Computed values

According to r2SCAN on r2SCAN+rVV10 geometries, La substituting for Hf at the 180° domain wall on (010) in ferroelectric orthorhombic (Pca2_1) Hf$_{0.5}$Zr$_{0.5}$O$_{2}$ (tetragonal-preserving, in-register wall, planar cation ordering alternating along c, -2% biaxial strain normal to the polar direction, q=-1, defect at (0, 0, 0) in non-polar parent coordinates, wall area per defect 53 Å², wall migration with each O confined to its cation tetrahedron) (remark: not checked against measurements; the wall slides freely from some places; uncorrected for its images' field, which can attract the wall) has a highest overall climb for the wall to pass the defect (easier direction) of 0.475 eV and a highest overall climb for the wall to pass the defect (harder direction) of 0.625 eV.